Simulation summary

- TlSbSTe (Pmm2): rVV10 (remark: doubtful) density of states within about 0.4 eV of the Fermi level 0.494 states/eV per atom
- orthorhombic PbRuSe<sub>4</sub> (Cmmm, orthorhombic): vdW-DF-cx density of states within about 0.4 eV of the Fermi level 1.231 states/eV per atom, largest spin moment on one atom 0.001 μB
- orthorhombic Ti<sub>2</sub>TaVSi<sub>8</sub> (C222, orthorhombic): GGA-PBE density of states within about 0.4 eV of the Fermi level 0.329 states/eV per atom
- WMo5N6 (C2/m), +3% shear strain between [100] and [010]: GGA-PBE density of states within about 0.4 eV of the Fermi level 0.487 states/eV per atom, energy relative to the unstrained cell 7.199 meV/atom, shear stress 7.651 GPa
- monoclinic GeSi<sub>3</sub>C<sub>3</sub>Sn (Pm, monoclinic): DFT-LDA density of states within about 0.4 eV of the Fermi level 0.091 states/eV per atom
- rhombohedral Sr<sub>3</sub>CdIrO<sub>6</sub> (R-3c, rhombohedral): DFT-LDA (remark: doubtful) density of states within about 0.4 eV of the Fermi level 0.365 states/eV per atom, spin polarisation near the Fermi level -26.29 %
- Sn2S2SeTe (P3m1), -1.5% uniaxial strain along [0001], other dimensions held: revPBE+D3(BJ) density of states within about 0.4 eV of the Fermi level 0.256 states/eV per atom
- PtNiSi2 (Pm), +3% shear strain between [100] and [010]: GGA-PBEsol density of states within about 0.4 eV of the Fermi level 0.237 states/eV per atom, energy relative to the unstrained cell 3.859 meV/atom, shear stress 3.204 GPa
- ZrMn4Al8 (I4/mmm): BLYP density of states within about 0.4 eV of the Fermi level 0.750 states/eV per atom
- Sr2Hf2Pb2Bi (Cc): rev-vdW-DF2 density of states within about 0.4 eV of the Fermi level 0.723 states/eV per atom
- hexagonal ordered Al<sub>0.125</sub>In<sub>0.875</sub>P (P-6m2, hexagonal): PBE+D3(BJ) (remark: doubtful) density of states within about 0.4 eV of the Fermi level 0.093 states/eV per atom
- tetragonal CrNbN<sub>2</sub> (P4/mmm, tetragonal): r²SCAN density of states within about 0.4 eV of the Fermi level 0.413 states/eV per atom, spin polarisation near the Fermi level 7.04 %, largest spin moment on one atom 2.853 μB
- tetragonal Fe<sub>2</sub>CoPt (P4mm, tetragonal): GGA-PBEsol density of states within about 0.4 eV of the Fermi level 0.869 states/eV per atom, spin polarisation near the Fermi level -45.01 %, largest spin moment on one atom 2.863 μB
- rhombohedral W<sub>3</sub>Co<sub>8</sub>Al (R3m, rhombohedral), with the lattice vectors of Nb<sub>3</sub>Co<sub>8</sub>Al: GGA-PBE density of states within about 0.4 eV of the Fermi level 1.425 states/eV per atom, spin polarisation near the Fermi level -25.08 %, largest spin moment on one atom 1.111 μB
- Nb3TaO8 (C222), at 4 GPa: GGA-PBEsol (remark: doubtful: the average over energy may be far from the value at the Fermi level itself, and can even change the other way) density of states within about 0.4 eV of the Fermi level 0.202 states/eV per atom
- hexagonal Fe<sub>3</sub>SSe<sub>2</sub> (P-6m2, hexagonal): DFT-LDA density of states within about 0.4 eV of the Fermi level 1.188 states/eV per atom, spin polarisation near the Fermi level -44.92 %, largest spin moment on one atom 2.644 μB
- orthorhombic HfMoTi<sub>2</sub>O<sub>8</sub> (Cmmm, orthorhombic): r²SCAN density of states within about 0.4 eV of the Fermi level 0.187 states/eV per atom, spin polarisation near the Fermi level 93.58 %, largest spin moment on one atom 0.978 μB
- Fe5CoSe6 (P-3m1): GGA-PBE density of states within about 0.4 eV of the Fermi level 1.105 states/eV per atom, spin polarisation near the Fermi level -43.33 %, largest spin moment on one atom 2.401 μB
- orthorhombic VWO<sub>5</sub> (Pmn2<sub>1</sub>, orthorhombic), NSP calculation: r²SCAN density of states within about 0.4 eV of the Fermi level 0.340 states/eV per atom
- Nb2Ti6Si7Ge (Pmmm): LAK density of states within about 0.4 eV of the Fermi level 0.534 states/eV per atom
- cubic CsW<sub>2</sub>O<sub>6</sub> (Fd-3m, cubic): PW91 density of states within about 0.4 eV of the Fermi level 0.503 states/eV per atom
- Au3Cu3Sn5Bi (P3m1): DFT-LDA density of states within about 0.4 eV of the Fermi level 0.366 states/eV per atom
- hexagonal Ru<sub>7</sub>B<sub>3</sub> (P6<sub>3</sub>mc, hexagonal), under biaxial strain of +2% in the (10-10) plane: GGA-PBEsol density of states within about 0.4 eV of the Fermi level 0.900 states/eV per atom, energy relative to the unstrained cell 13.30 meV/atom, mean in-plane stress, positive in tension 9.351 GPa
- Ir6Li6Zn2SnGe (Fmm2): GGA-PBE density of states within about 0.4 eV of the Fermi level 0.415 states/eV per atom